First-principles data

Calculations on CsGe$_{3}$NbO$_{9}$ (R32) with r2SCAN meta-GGA yield an optical permittivity ε$_{opt}$ of 2.82, a minimum optical phonon frequency at q = 0 of -55 cm-1 and a top of the phonon spectrum at Γ with the LO–TO correction applied of 958 cm-1. With r2SCAN meta-GGA, we obtain for Cs$_{2}$CaF$_{4}$ (I4/mmm) an optical permittivity ε$_{opt}$ of 2.24, a wavenumber of the softest optical phonon of 54 cm-1 and a highest phonon frequency of 444 cm-1. Calculations on KTiIO6 (P312) with r2SCAN meta-GGA yield an optical permittivity ε$_{opt}$ of 3.43. Calculations on InS (I4/mmm) with r2SCAN meta-GGA yield an optical permittivity ε$_{opt}$ of 11.31, a minimum optical phonon frequency at q = 0 of -32 cm-1 and a top of the phonon spectrum at Γ with the LO–TO correction applied of 300 cm-1.